adsorbed HI on Al/Sc-terminated Al₃Sc(111) | r2SCAN+rVV10//rev-vdW-DF2 (remark: the same calculation in rev-vdW-DF2 missed its lab check on binding energies) | Gibbs adsorption energy within the harmonic approximation at 200 °C and 10 Pa 0.52 eV | Gibbs adsorption energy within the harmonic approximation at 300 °C and 10 Pa 0.73 eV | Gibbs adsorption energy within the harmonic approximation at 400 °C and 10 Pa 0.94 eV
Zr₅Pb₃Sn [#193], r²SCAN geometry | HSE06 hybrid DFT | ballistic-limit conductance per cross-sectional area, current crossing the (0001) plane 0.408 ×10¹⁵ S/m² | ballistic-limit conductance per cross-sectional area, current crossing the (10-10) plane 0.252 ×10¹⁵ S/m² | ballistic-limit conductance per cross-sectional area, current crossing the (11-20) plane 0.254 ×10¹⁵ S/m² | ballistic-limit conductance per cross-sectional area, current crossing the (10-11) plane 0.369 ×10¹⁵ S/m²